DFT results

With TASK on r²SCAN geometries, we obtain for heavily C-doped AlN (P6₃mc) at a doping level of 6.7×10²⁰ cm⁻³ (1.39% of Al replaced) (periodic neutral dopants, r2SCAN lattice of the undoped material, dopant site symmetry m, SOC not included) (remark: not checked against measurements; another form is close in energy, and other methods may prefer it; other states lie between the host-like edges) a calculated E_LUMO − E_HOMO of the doped cell over the sampled k-points of 2.380 eV.

With HSE06 on r²SCAN geometries, we obtain for rutile GeO₂ (P42/mnm) containing 2.2×10²¹ cm⁻³ substitutional Ta on Ge sites (6.25% site fraction) (regularly spaced neutral dopants, constrained to the pristine r2SCAN cell, no SO coupling) (remark: not checked against measurements; other states lie between the host-like edges) a calculated E_LUMO − E_HOMO of the doped cell over the sampled k-points of 0.466 eV.